According to rMS-RPBEl, the Pt-Ni-Al compound PtNi2Al [I-4m2] has a net moment of 0.23 μB/atom.